chalcopyrite silver aluminum telluride
functional: Boltzmann equation in r2SCAN+rVV10
κL,max/κL,min at 300 K (r2SCAN, BTE): 1.08
lattice contribution to the thermal conductivity along the least conducting axis at 300 K, calculated by solving the BTE with the r²SCAN functional: 1.44 W/(m K)
r2SCAN+vdW average phonon linewidth-to-frequency ratio at 300 K: 2.7 %
average κL at 300 K (BTE, r2SCAN): 1.51 W/(m K)

trigonal Sc2MoO6 in P321
functional: PBE0
mean atomic volume: 12 Å³/atom

LuZnSn in P63/mmc
functional: DFT (r2SCAN)
r2SCAN resistivity of a square wire of width 8 nm at 300 K: 53.0 micro-ohm cm

orthorhombic Ra2MgO3 in Immm
functional: hybrid DFT (HSE06)
calculated band gap Eg: 2.4 eV

cubic perovskite BaNbO3
functional: r2SCAN+rVV10
spin polarization of the current (negative for minority spin): 0.00 %
r.m.s. velocity on the Fermi surface: 6.91 10⁵ m/s
smallest principal plasma frequency: 4.73 eV
electron mean free path–resistivity product λρ_0: 15.1 10⁻¹⁶ Ω m²
best-axis ρλ product: 15.1 10⁻¹⁶ Ω m²
ρλ figure of merit along the least favorable axis: 15.1 10⁻¹⁶ Ω m²

trigonal BiGeTe3 in P-31m
functional: DFT (r2SCAN)
EPC constant λ at a p-type doping level of 0.05 holes/atom (r2SCAN): 0.136
logarithmic average phonon frequency ω_log at 0.05 holes per atom in r2SCAN: 6.7 meV
r2SCAN-based critical temperature for superconductivity in anisotropic theory under p-type doping of 0.05 holes per atom: 0.0 K
superconducting critical temperature Tc at a hole concentration of 0.05 per atom in r2SCAN: 0.0 K

monoclinic Fe2Co2Al7 in C2/m
functional: DFT (r2SCAN)
maximum atomic magnetic moment μ_max: 2.00 Bohr magnetons
saturation magnetization: 0.40 T
unsigned degree of spin polarisation at EF: 22 %
energy of the lowest non-ferromagnetic order relative to the ferromagnetic state: 18 meV per magnetic atom

tetragonal Al2CS(112) surface in I-42d
functional: r2SCAN+rVV10
remark: may be polar
γ_surf: 2.3 J/m^2

HfTiN2 in R-3m
functional: Ziman's formula (on r2SCAN's electron-phonon coupling, with PBEsol's spin-orbit correction)
phonon-limited (1/ρ)(dρ/dT) at T = 300 K: 0.412 % per K

orthorhombic Bi4O4Se3 in Amm2
functional: hybrid DFT (HSE06)
calculated band gap Eg: 1.2 eV

anorthite (CaAl2Si2O8) in P-1
functional: r2SCAN+rVV10
magnetic moment: 0.0 μB per atom

cubic ThMg16Al12 in I-43m
functional: DFT (r2SCAN)
magnetic moment: 0.0 μB per atom